Crystal	Space group	System	Theory	Remark	Result
3C-SiC	F-43m	P on Si's site next to a vacancy of Si, 3C polytype, charge -1, Cs symmetry, atom: the defect's P, with 4 C as neighbours	DFT-r2SCAN	-	on-site force constant along the stiffest axis (all other atoms fixed) 38.4 eV/Å²; middle eigenvalue of the on-site force-constant matrix with all other atoms held fixed 28.7 eV/Å²; on-site force constant along the softest direction (all other atoms fixed) 25.7 eV/Å²
monoclinic HfO2	-	(Mg_Hf + Y_Hf) complex, in its lowest form at each charge	DFT-r2SCAN	not checked against measurements	lowest principal value of the force dipole tensor at defect charge q = -1, Fermi level at the top of the valence band (positive when it dilates the crystal) 1.0 eV; intermediate principal component of the defect elastic dipole in charge state -1, Fermi energy at the valence-band maximum, positive for a defect that expands the host 7.6 eV; largest principal value of the elastic dipole tensor in charge state -1 with the Fermi level at the VBM (positive for lattice expansion) 18.5 eV
amorphous oxide of In and Zn in the atomic ratio 1:1	-	O atom (neighbours Zn at 2.04 Å (which has 3 O), In at 2.10 Å (6 O), In at 2.15 Å (5 O); 2.36 Å from the defect) at an O vacancy with one H 2.2 Å away (charge -1; as H on metal; the missing O was bonded to 2 In and 1 Zn; the metals nearest to the vacant site are Zn at 1.7 Å, In at 1.7 Å, In at 1.9 Å, Zn at 3.1 Å and Zn at 3.5 Å)	LAK on r2SCAN geometries	such values missed their lab check; a learned potential made the glass; it may ionize in a larger cell; metals trap two of the electrons, and in HSE06 such forms are almost never as stable as charge +1	C_Q(¹⁷O) 4.46 MHz; EFG asymmetry parameter η 0.39
reaction cyclo[CCHCHCHCH]* → CHCHCHCCH* on Co/Si-terminated CoSi2(110)	-	-	harmonic transition-state theory on r2SCAN+rVV10//rev-vdW-DF2	the same calculation in rev-vdW-DF2 missed its lab check on barriers; the saddle is mainly another motion than the bond's breaking	200 °C forward rate constant, log10(k/s⁻¹) 2.3; 300 °C forward rate constant, log10(k/s⁻¹) 4.2; 400 °C forward rate constant, log10(k/s⁻¹) 5.5; log10 of the reverse rate coefficient in s⁻¹ at 300 °C -1.4
the reaction Si3H8* → SiH3SiH2* + SiH3* on Ni-terminated δ-Ni2Si(100) (axes b < a < c) precovered with 2.9 CH2CHCH2 per nm²	-	1.05 nm² cell	harmonic transition-state theory on rev-vdW-DF2	this method missed its lab check on clean surfaces' barriers; the layer rearranges into a higher form than its reference, and a lower one may exist; an adsorbate has partly split	log₁₀(k_−1/s⁻¹), reverse step, per site with θ = 1 for each reacting adsorbate, T = 300 °C 0.6
hydroxylated α-Al2O3 (0001) facet with bridge-bonded OH at a surface concentration of 15.3/nm²	-	adsorbed product of the step O-H* + Al(OiPr)3 → O-Al(OiPr)2* + iPrOH, coverage 0.73 per nm²	r2SCAN on r2SCAN+rVV10 geometries	the product may have lower forms	change in vacuum level on adsorption (after minus before) 0.44 eV
amorphous Al2O3 on amorphous In3GaZn2O8	-	Ga atom (bonded to 5 O at 1.84 to 2.11 Å; 3.0 Å from the defect's centre; at the interface) at an O vacancy with added N (charge +3; spin moment 2 μB; 1.1 Å into the amorphous In3GaZn2O8 from the interface) in a stack	HSE06 ΔSCF	atoms' shifts narrowly missed their lab check; one small model of the interface; the mean of any spin-split line; includes a wider rearrangement of the stack; atoms move off their sites	Ga 2p CLS vs. the same atom with the defect absent 0.81 eV
an extra Fe atom in organosilicate glass (SiCOH) with one methyl group to each Si	-	charge -1, Fermi level at mid-gap, mean over cells' lowest sites	PBEsol on r2SCAN geometries	not checked against measurements; the glass is a bond-switching model	E_sol vs. bulk Fe 5.96 eV; incorporation energy relative to an isolated Fe atom 0.30 eV
Mo(110)-(2×1) with 0.5 ML of O in threefold hollow sites	-	C atom (bonded to 3 H and N; one of 2 alike) of intact adsorbed SiH3(NMe2), coverage 0.89 per nm²	r2SCAN on r2SCAN+rVV10 geometries	at best metastable, as a reacted form is lower; the hole is probably overscreened in this small cell	Bader charge of C with the core hole (hole charge included) -0.75 e; Bader electrons gained by the adsorbate upon core-hole creation (overestimates the charge transfer) 0.31
m-O2Zr	-	(Si_Zr + O_i) complex, charge -2, at a 3-fold site of O, C1 symmetry, atom: the defect's Si, with 4 O as neighbours	DFT-r2SCAN	-	highest single-atom vibrational wavenumber with all other atoms frozen 649 cm⁻¹; Einstein wavenumber along the intermediate principal axis (all other atoms fixed) 631 cm⁻¹; ν̃_E (softest axis, all other atoms fixed) 539 cm⁻¹
interstitial carbon near the interfaces of SiO2 with the two polar faces of 4H-SiC (model 3)	-	5.0 Å into the amorphous SiO2 from interface 2, the C face, (000-1), of 4H-SiC against SiO2, bonded to 1 O + 1 Si at charge +2, bonded to 1 O + 2 Si at charge -2	TASK	one site in one model; includes a wider rearrangement of the stack; not converged with the cell's size; the same calculation in HSE06 missed its lab check	effective correlation energy U_eff at charge state +1 -0.10 eV
amorphous phase of HfSiO4	-	reaction Hf-O + CH3OH → Hf-OCH3 + H-O of one molecule with one Hf-O bond, at one 2.02 Å bond picked as typical, with the attacked Hf bonded to 6 O, and the leaving O to 3 Hf at angles of 113° and 147° to the bond, with the molecule beside it, before it reacts	r2SCAN+rVV10	a learned potential made the glass; other bonds change too	net Bader charge of the hafnium atom under attack 2.65 e; leaving O Bader charge -1.32 e; Bader charge q of the O from the incoming molecule -1.23 e; net atomic charge of the transferred H from Bader analysis 0.66 e
2H-MoTe2 (P63/mmc) with V on 2% of the Mo sites (2.6×10²⁰ cm⁻³)	-	bulk layered crystal, periodic array of neutral dopants, at the undoped r2SCAN+rVV10 lattice, no spin-orbit coupling	LAK on r2SCAN+rVV10 geometries	not checked against measurements	energy of the lowest minority-spin VBM-derived level relative to the undoped VBM -0.135 eV; spectral weight of the lowest sublevel of the split VB edge for minority spin 11 %; energy shift on doping of the second-lowest component of the split valence band maximum in the minority-spin channel 0.063 eV; 2nd-lowest Ev sublevel spectral weight (minority spin) 85 %
amorphous In-Ga-Zn oxide (In:Ga:Zn = 4:1:1)	-	In atom (bonded to 6 O; to 5 O without the defect; 3.92 Å from the defect) at an O vacancy (charge 0; the missing O was bonded to 4 In; nearest metals In at 1.9 Å, In at 2.2 Å, In at 2.3 Å, In at 2.7 Å and In at 3.9 Å)	HSE06 on r2SCAN geometries	such values missed their lab check, which had only other elements; a learned potential made the glass; the sign means little, as η is near 1	indium-115 quadrupolar coupling C_Q -211 MHz
amorphous oxide of In and Ga in the atomic ratio 1:5	-	O atom (bonded to 2 In and 2 Ga; 3.50 Å from the defect) at an O vacancy (charge +2; the missing O was bonded to 1 In and 2 Ga; nearest metals Ga at 1.9 Å, In at 2.2 Å, Ga at 2.3 Å, Ga at 3.2 Å and Ga at 3.3 Å)	HSE06 on r2SCAN geometries	such values missed their lab check; a learned potential made the glass	C_Q(¹⁷O) 2.98 MHz
amorphous multicomponent oxide with In, Ga and Zn cations in a mole ratio of 1:2:1	-	O atom (bonded to 2 Ga and 2 Zn; 3.65 Å from the defect) at an O vacancy with one H 3.9 Å away (charge -1; as H on metal; the missing O was bonded to 1 In, 2 Ga and 1 Zn; the metals nearest to the vacant site are Ga at 1.8 Å, In at 2.0 Å, In at 2.2 Å, Zn at 2.5 Å and In at 3.2 Å)	LAK on r2SCAN geometries	such values missed their lab check; a learned potential made the glass; the structure isn't a minimum in HSE06; metals trap two of the electrons, and in HSE06 such forms are almost never as stable as charge +1; the sign means little, as η is near 1	C_Q(¹⁷O) 3.58 MHz